Simulation summary

Formula	Symmetry	Functional	Result
ordered Cs$_{0.5}$Rb$_{0.5}$InTe$_{2}$	I$\bar{4}$	HSE06+D3	formation energy from the elements -0.78 eV/atom
LaBe$_{3}$N$_{3}$	Pm$\bar{3}$n	r2SCAN meta-GGA	theoretical density 5.45 g cm⁻³; ΔE vs. competing phases 125 meV atom⁻¹; atomisation energy per atom 5.41 eV/atom